Simulation summary

With PET-OMat-S (machine-learned potential), we obtain for TaWCo4 (F-43m) an aggregate compressional wave velocity VP of 5.374 km/s, a transverse sound velocity vt of the polycrystalline aggregate of 2.963 km/s and a ΘD (elastic) of 425.9 K.